Simulation summary

When Y3Se2 (11-20) [#166] (5.8 Å film) is calculated with PET-OMAD-S (machine-learned potential), the surface energy is 1.0 J/m2.

When RuRh2Pt (100) [#139] (5.7 Å film) is calculated with HSE (remark: doubtful: it includes the strain energy of another functional's geometry), the surface energy is 2.7 J/m2.

We ran HISS on Li3CuCl4 (11-20) [#160] (9.5 Å film) (remark: doubtful: it includes the strain energy of another functional's geometry) and found that its surface energy is 0.2 J/m2.

We ran GGA-PBEsol on the (110) surface of wolframite-type ScTaO4 [P2/c] (11.0 Å film) and found that its surface energy is 1.5 J/m2.

We ran BEEF-vdW on BaLa5Sb6 (010) [#12] (20.8 Å film) (remark: doubtful: it includes the strain energy of another functional's geometry) and found that its surface energy is 0.9 J/m2.

We ran HSE on MgAgSn (110) [#216] (4.6 Å film) (remark: doubtful: it includes the strain energy of another functional's geometry) and found that its surface energy is 0.7 J/m2.

We ran AM05 on Au2Al (110) [#36] (9.6 Å film) (remark: doubtful: it includes the strain energy of another functional's geometry) and found that its surface energy is 1.3 J/m2.

When the (100) surface of Co4Ni5 [I4/mmm] (3.7 Å film) is calculated with MEAM (force field), the surface energy is 2.0 J/m2.

When body-centered cubic strontium (111) (13.5 Å film) is calculated with PBEsol+D3(BJ) (remark: doubtful: it includes the strain energy of another functional's geometry), the surface energy is 0.6 J/m2.

When MnRh2Ga (110) [#225] (6.3 Å film) is calculated with HISS (remark: doubtful: it includes the strain energy of another functional's geometry), the surface energy is 1.9 J/m2.

We ran GGA-PBEsol on PbFCl-type NdSeF (100) (6.0 Å film) and found that its surface energy is 0.8 J/m2.

We ran r²SCAN on SrTiN2 (100) [#129] (17.3 Å film) and found that its surface energy is 1.4 J/m2.

When Ga2Al2P3As (11-20) [#156] (9.7 Å film) is calculated with r²SCAN, the surface energy is 0.8 J/m2.

We ran r²SCAN on NbRh (001) [#11] (9.7 Å film) and found that its surface energy is 2.3 J/m2.

We ran SCAN+rVV10 on the (001) surface of CaMgIn [Pnma] (8.7 Å film) (remark: doubtful: it includes the strain energy of another functional's geometry) and found that its surface energy is 0.9 J/m2.

When Pd5Zn2Si (100) [#55] (5.4 Å film) is calculated with r2SCAN+D3(BJ) (remark: doubtful: it includes the strain energy of another functional's geometry), the surface energy is 1.9 J/m2.

When the (110) surface of TiW4 [I4/m] (14.9 Å film) is calculated with PET-MAD-S 1.6 (machine-learned potential), the surface energy is 4.1 J/m2.

We ran HISS on the (001) surface of Ti2Ge [I4/mmm] (14.3 Å film) (remark: doubtful: it includes the strain energy of another functional's geometry) and found that its surface energy is 1.7 J/m2.

When the (10-10) surface of Mg3Rh2NiIn3 [P-62m] (19.6 Å film) is calculated with r2SCAN+rVV10, the surface energy is 1.5 J/m2.

We ran GGA-PBEsol on La3Ir2PtSn3 (10-10) [#189] (6.5 Å film) and found that its surface energy is 1.2 J/m2.

We ran GGA-PBEsol on Zr2O (110) [#58] (11.4 Å film) and found that its surface energy is 2.1 J/m2.

When V11Pt (001) [#71] (18.7 Å film) is calculated with GGA-PBEsol, the surface energy is 3.1 J/m2.

We ran r²SCAN on the (101) surface of Hf5MnSb2 [I4/mcm] (9.8 Å film) (remark: doubtful: it includes the strain energy of another functional's geometry) and found that its surface energy is 1.7 J/m2.

We ran optB88-vdW on the (111) surface of Cs2WBr6 (cesium hexabromotungstate(IV)) [#225] (18.3 Å film) (remark: doubtful: it includes the strain energy of another functional's geometry) and found that its surface energy is 0.2 J/m2.